DFT results

When Mo4Cu (I4/m) (same cell size and shape as Mo4Ag) is calculated with rev-vdW-DF2, the density of states within about 0.2 eV of the Fermi level is 0.954 states/eV per atom.